Simulation summary

When Cu6CrO8 (space group C2/m) is calculated with r²SCAN+U (remark: the magnetic order is undecided), the site magnetic moment (max.) is 2.26 μB, the spontaneous magnetization is 0.00 T, the absolute value of the spin polarization at EF is 0.00 % and the magnetic energy difference ΔE = E_other − EFM (lowest-energy other order) is -66 meV per magnetic atom.

We ran r²SCAN on Mn3Se2S4 (space group P3m1) (remark: the magnetic order is undecided) and found that its site magnetic moment (max.) is 3.10 μB, its spontaneous magnetization is 0.57 T, its absolute value of the spin polarization at EF is 94 % and its magnetic energy difference ΔE = E_other − EFM (lowest-energy other order) is 1 meV per magnetic atom.

When W7Cr (space group Im-3m) is calculated with r²SCAN, the site magnetic moment (max.) is 0.75 μB, the spontaneous magnetization is 0.04 T, the absolute value of the spin polarization at EF is 3 % and the magnetic energy difference ΔE = E_other − EFM (lowest-energy other order) is 17 meV per magnetic atom.

When Cs2Ni3F8 (space group C2/m) is calculated with r²SCAN+U (remark: the magnetic order is undecided), the site magnetic moment (max.) is 1.75 μB, the spontaneous magnetization is 0.10 T and the magnetic energy difference ΔE = E_other − EFM (lowest-energy other order) is 0.0 meV per magnetic atom.

When Mn3OF5 (space group C2/m) is calculated with r²SCAN+U, the site magnetic moment (max.) is 4.25 μB, the spontaneous magnetization is 0.00 T and the magnetic energy difference ΔE = E_other − EFM (lowest-energy other order) is -13 meV per magnetic atom.

We ran r²SCAN+U on Sr5Mn5O13 (space group P4/m) and found that its site magnetic moment (max.) is 3.20 μB, its spontaneous magnetization is 0.00 T and its magnetic energy difference ΔE = E_other − EFM (lowest-energy other order) is -24 meV per magnetic atom.

When MgNi4O5(O2)2 (space group P2/c) is calculated with r²SCAN+U, the site magnetic moment (max.) is 1.60 μB, the spontaneous magnetization is 0.53 T and the magnetic energy difference ΔE = E_other − EFM (lowest-energy other order) is 15 meV per magnetic atom.

When Ni5Zn3 (space group Cmmm) is calculated with r²SCAN, the site magnetic moment (max.) is 0.44 μB, the spontaneous magnetization is 0.14 T, the absolute value of the spin polarization at EF is 51 % and the magnetic energy difference ΔE = E_other − EFM (lowest-energy other order) is 40 meV per magnetic atom.